RPBE on rescaled r²SCAN geometries run on TaN (tantalum nitride) [P-6m2], F at a vacancy trap on the Ta sublattice, F with 2 Ta and 4 N neighbors, including Ta vacancy formation, chemical potentials from gaseous F2 for F and the pure element for Ta (remark: not checked against measurements) finished: solution energy without ZPE correction = 1.16 eV, E_sol incl. r2SCAN ZPE = 1.23 eV
harmonic transition-state theory on r²SCAN+rVV10//rev-vdW-DF2 run on breakdown of CH2NH already adsorbed on Al/Ir-terminated IrAl(110) into CH2* and NH* (remark: the same calculation in rev-vdW-DF2 missed its lab check on barriers) finished: log₁₀ of the forward rate constant k_f (s⁻¹) at 200 °C = 3.8, log₁₀ of the forward rate constant k_f (s⁻¹) at 300 °C = 5.5, log₁₀ of the forward rate constant k_f (s⁻¹) at 400 °C = 6.7, 300 °C reverse rate constant per site at unit coverages, log10(k/s⁻¹) = 4.7, log10 of the reactive sticking coefficient at 300 °C = 0.0
PBE0-D3(BJ)//ωB97X-D3(BJ) run on splitting of a free BBrI2 molecule into neutral BBrI and I fragments (remark: not checked against measurements) finished: dissociation energy at 0 K = 3.36 eV
CCSD(T)//PBE0-D3(BJ) run on gas-phase reaction HfCl4 → HfCl3 + Cl (remark: not checked against measurements) finished: ΔH_rxn at 298 K = 501.2 kJ mol⁻¹
r²SCAN+rVV10 run on zinc-blende InP, substitutional fluorine impurity at the phosphorus site finished: net atomic charge of F from Bader analysis, defect charge state +2 = -0.81 e, net atomic charge of F from Bader analysis, defect charge state 0 = -0.84 e
r²SCAN-D4/SMD//B3LYP-D4 with no outer waters run on aqueous conversion of [Co(NO3)2(H2O)3] (distorted pentagonal bipyramidal, quartet, ligand bound by 4 O) to [Co(NO3)2(H2O)3] (octahedral, quartet, ligand bound by 3 O), ligand, in any protonation state: nitrate (remark: not checked against measurements) finished: standard free energy change ΔG° at 25 °C = 5.4 kJ mol⁻¹
r2SCAN run on amorphous phase of In-Ga-Zn-O with 1:1:2 cation stoichiometry, In atom (bonded to 5 O; 2.72 Å from the defect) at interstitial H (charge +1; as a hydroxyl; nearest metals Zn at 2.3 Å, In at 2.5 Å, Zn at 2.6 Å, In at 2.7 Å and Zn at 3.2 Å) (remark: not checked against measurements; a learned potential made the glass; without the cell's charged background, about 0.2 eV higher per unit of positive charge; with the core hole its sign may differ) finished: In 1s binding energy shift without final-state effects, relative to the In average in the defect-free film = -0.32 eV, initial-state In 1s core-level binding energy shift relative to the same atom in the defect-free structure = 0.18 eV
RPBE//rev-vdW-DF2 run on atomic Cl adsorbed on Sc/Si-terminated ScSi(010) (axes c < a < b) (remark: the same calculation in rev-vdW-DF2 missed its lab check; the program warned about an electronic state) finished: E_ad (negative = bound) = -4.47 eV, formation energy with HCl(g) and H2(g) as reference states = -2.27 eV
HSE06 on r²SCAN geometries run on amorphous gallium zinc oxide with an atomic Ga:Zn ratio of 1:1, Zn atom (neighbours O at 1.97, 2.01 and 2.11 Å; H at 1.66 Å; nearest metal Zn at 2.64 Å; 1.66 Å from the defect) at interstitial H (charge -1; as H on metal; nearest metals Zn at 1.7 Å, Zn at 1.9 Å, Zn at 2.3 Å, Zn at 2.8 Å and Zn at 3.0 Å) (remark: such values missed their lab check; a learned potential made the glass; usually not the lowest form at this charge; includes a lasting rearrangement of the glass) finished: QCC C_Q for Zn-67 = 33.9 MHz, EFG tensor asymmetry = 0.58
r2SCAN run on diamond cubic Si, chlorine interstitial, global-minimum configuration found for each charge state finished: trace of the relaxation volume tensor for q = +1, E_F at the VBM = 21.1 Å³, relaxation volume at charge +1, Fermi level at the bottom of the conduction band = 18.3 Å³, dE_f/dε_∥ ((001) biaxial strain, tension positive, charge state +1, E_F = E_VBM) = -162 meV/%, minimum ∂E_form/∂ε over orientations, uniaxial tension along [110] with lateral relaxation, charge state +1, Fermi level at E_v = -154 meV/%, maximum strain derivative of the defect formation energy over orientations, uniaxial tension along [110], charge state +1, Fermi level at the VBM = 3 meV/%
r²SCAN-D4//ωB97X-D3(BJ) run on gaseous Mo(N2), name: (dinitrogen)molybdenum (remark: not checked against measurements) finished: ionization energy (adiabatic) = 6.60 eV, EA_v = 0.32 eV, adiabatic electron affinity = 0.32 eV, vertical detachment energy of the anion = 0.33 eV
r2SCAN run on amorphous phase of In-Ga-Zn-O with 10:1:1 cation stoichiometry, O atom (bonded to 3 In and 1 Zn; 3.63 Å from the defect) at interstitial H (charge -1; as a hydroxyl; nearest metals In at 2.5 Å, In at 2.8 Å, In at 2.8 Å, Ga at 2.8 Å and Zn at 2.9 Å) (remark: such values missed their lab check; a learned potential made the glass; it may ionize in a larger cell; metals trap two of the electrons, and in HSE06 such forms are almost never as stable as charge +1; includes a lasting rearrangement of the glass) finished: C_Q (e²qQ/h) of ¹⁷O = 2.19 MHz, EFG tensor asymmetry = 0.34